DFT results

La segregated at the Σ9 (114)[1-10] symmetric tilt grain boundary in bcc Mo, energetically preferred site, 0.84 nm² of boundary area per solute atom; DFT-r2SCAN; shortest La-Mo distance from the solute 2.73 angstrom; Bader charge of the La solute 0.98 e; local magnetic moment of the La solute from Hirshfeld analysis 0.00 μ_B; V_Voronoi of the La solute 21.0 Å^3